Simulation summary

Q: What does r2SCAN give for a (100)-oriented surface of Si2C in I-4m2 (d_slab = 4.9 Å)?
A: The surface energy per unit area is 1.86 J m-2.

Q: What does PBEsol give for Pd2NiSi4 in C2/m?
A: The V/N is 14.4 Å3/atom.

Task: estimate the HSE06 result for Mg substituting for Sb in Ag5SbS4 in Cmc21 (1 in 4) (remark: doubtful: it includes the strain energy of another functional's geometry).
Answer: substitution energy E_sub -0.57 eV

Q: What does vdW-DF3-opt1 give for a (110)-oriented surface of WTa5 in P4/mmm (d_slab = 9.2 Å) (remark: doubtful: it includes the strain energy of another functional's geometry)?
A: The surface energy per unit area is 2.73 J m-2.

Task: estimate the PBEsol result for a (111)-oriented surface of Ni8N in Fm-3m (d_slab = 12.3 Å).
Answer: work function 5.36 eV

Q: What does SCAN+rVV10 give for a neutral Ba interstitial in ZnAg4Mg2Ba in R-3m (relative to the pure elements, supercell of 32 atoms) (remark: doubtful: it includes the strain energy of another functional's geometry)?
A: The defect formation enthalpy ΔHf is 1.32 eV.

Task: estimate the GFN1-xTB (tight binding) result for a neutral Ti vacancy defect in Ti2NaO4 in Fd-3m (simulation box of 28 atoms).
Answer: density of states within about 0.4 eV of the Fermi energy 0.001 states/eV per atom

Task: estimate the PBEsol result for SnPbSr2O in P4/mmm.
Answer: ΔHf -1.24 eV atom⁻¹

Task: estimate the r2SCAN+SOC result for Cd substituting for Zn (site 1 of 4) in Zn6SeTe5 in Pmm2 (1 in 12) (remark: doubtful: it includes the strain energy of another functional's geometry).
Answer: substitution energy E_sub 0.10 eV

Task: estimate the HSE06 result for the (10-10) surface of Y2MnGa3 in P63/mmc (14.3 Å film) (remark: doubtful: it includes the strain energy of another functional's geometry).
Answer: surface energy per unit area 1.12 J m-2

Task: estimate the TM result for a (100)-oriented surface of NiHf2 in I4/mcm (d_slab = 9.5 Å).
Answer: work function 3.30 eV

Q: What does r2SCAN give for Ga2CaSr2Ge2 in Immm?
A: The cell parameter a is 4.163 Å, the b is 4.699 Å and the length of lattice vector c is 18.93 Å.

Q: What does MACE-MPA-0 (machine-learned potential) give for Sn3Pb3SeTe5 in P2/m?
A: The V/N is 33.3 Å3/atom.

Q: What does HSE06 give for the (100) surface of In4Sn in P4/nbm (12.9 Å film) (remark: doubtful)?
A: The work function is 4.07 eV.

Task: estimate the r2SCAN result for Cd4NaP3 in R-3m.
Answer: ΔHf -0.27 eV atom⁻¹

Task: estimate the PBEsol result for Ga4Ag4Se7S in P1.
Answer: longitudinal sound speed in the polycrystalline material 3.900 km s⁻¹, aggregate shear-wave velocity VS 1.845 km s⁻¹ and Debye temperature from elastic constants 214.6 K